Computed values

r²SCAN+rVV10 run on wurtzite-type ZnO(0001) layer contacted on both sides by grounded IrAl(110) electrodes, thickness = 8 cation planes, misfit strain applied to the CsCl-type IrAl electrodes, abrupt interfaces and a single domain assumed (remark: not checked against measurements; the electrode is strained by up to 6.5%; an electrode reconstructed; a band edge is near the Fermi level in r2SCAN+rVV10, so carriers may spill into the film) finished: out-of-plane polarization in the film's middle as a share of the bulk's = 101 %
r²SCAN+rVV10 run on wurtzite-phase Zn0.67Mg0.33O (0001) layer between two grounded Zr-terminated ZrB2 (0001) contacts, 8 cation layers, ordered alloy with the minority cation in zigzag chains, AlB2-structure ZrB2 electrodes strained to the film's in-plane lattice, single domain (remark: not checked against measurements; an interface reacted; carriers spilled into the film in r2SCAN+rVV10, so barriers and fields reflect a pinned band edge, not the interface) finished: out-of-plane polarization in the film's middle as a share of the bulk's = 102 %
r²SCAN+rVV10 run on a shorted capacitor of tetragonal (P4mm) PbZr0.5Ti0.5O3 (001) between Au(001) electrodes, 17 cation planes thick, ending in (Zr,Ti)O2, ordered alloy, fcc Au strained to fit the film, abrupt single-domain model (remark: not checked against measurements) finished: out-of-plane polarization in the film's middle as a share of the bulk's = 89 %
r²SCAN+rVV10 run on a shorted capacitor of polar (Pca21) Hf0.5Zr0.5O2 (001) between Ti-ended TiN(111) electrodes, 8 cation planes thick, ordered alloy, rock-salt TiN strained to fit the film, abrupt single-domain model, polarization counted from cubic fluorite, with Hf in place of all the outermost cations at its top interface, polarized toward the top interface (remark: not checked against measurements) finished: out-of-plane polarization in the film's middle as a share of the bulk's = 100 %
r²SCAN+rVV10 run on a shorted capacitor of polar (Pca21) Hf0.5Zr0.5O2 (001) between Ta-ended TaN(111) electrodes, 8 cation planes thick, ordered alloy, rock-salt TaN strained to fit the film, abrupt single-domain model, polarization counted from cubic fluorite, with 1 O removed for each outermost cation at its top interface, polarized toward the top interface (remark: not checked against measurements; an electrode reconstructed) finished: out-of-plane polarization in the film's middle as a share of the bulk's = 89 %
r²SCAN+rVV10 run on a shorted capacitor of polar (Pca21) Hf0.5Zr0.5O2 (001) between RuAl(110) electrodes, 8 cation planes thick, ordered alloy, CsCl-type RuAl strained to fit the film, abrupt single-domain model, polarization counted from cubic fluorite, with 1/2 O removed for each outermost cation at its top interface, polarized toward the top interface (remark: not checked against measurements) finished: out-of-plane polarization in the film's middle as a share of the bulk's = 100 %
r²SCAN+rVV10 run on a shorted capacitor of wurtzite Al0.86B0.14N (0001) between N-ended TiN(111) electrodes, 8 cation planes thick, ordered alloy with zigzag chains of the rarer cation, rock-salt TiN strained to fit the film, single domain (remark: not checked against measurements; an electrode reconstructed; an interface reacted) finished: out-of-plane polarization in the film's middle as a share of the bulk's = 100 %
r²SCAN+rVV10 run on polar Pca2_1 HfO2(001) slab between the (110) faces of two tungsten electrodes shorted together, 8 cation planes thick, bcc W strained to fit the film, abrupt single-domain model, polarization counted from cubic fluorite, with 1/2 O added for each outermost cation at its top interface, polarized away from the top interface (remark: not checked against measurements) finished: out-of-plane polarization in the film's middle as a share of the bulk's = 104 %